Computed values

formula; symmetry; system; theory; result; observed
HfVTe4; P2/m; -; rev-vdW-DF2; "density of states within about 0.2 eV of the Fermi energy 0.548 states/eV per atom; spin polarization near E_F 62.66 %; largest atomic spin magnetic moment 1.439 μB"; -
hexagonal CsMgCl3; P63/mmc; -; WC; electron band mass 0.38 m₀; -
MoZrN2; P-3m1; +1.5% biaxial strain in the (11-20) plane; PBE; volume 11.4 Å3/atom; -
Ni4PtCo3Si4; Pm; -; PBE; volume 11.4 Å3/atom; -
cubic WMgSr2O6; -; +3.6% biaxial strain in the (001) plane; GLLB-SC; calculated direct band gap 4.869 eV; unstrained WMgSr2O6 (I4/m): optical gap = 3.6 eV (onset of absorption, approximate)
TiSSe; P3m1; -; PBE+D3(BJ); "density ρ 4.561 g/cm3; ⟨d_NN⟩ 2.451 angstrom; unit-cell edge length a 3.418 angstrom; c lattice constant 5.719 angstrom; average nearest-neighbor distance at the 6-coordinate Ti site 2.477 angstrom"; -
Ta3MnLi2O8; R3m; +2% uniaxial strain along [0001]; PBEsol; average strain perpendicular to the loading direction -0.471 %; -
alpha-AlLiO2; -; +1% biaxial strain in the (0001) plane; PBEsol; "ΔE vs. the undeformed cell 2.167 meV atom⁻¹; average of the two in-plane principal stresses (tension taken as positive) 4.745 GPa"; -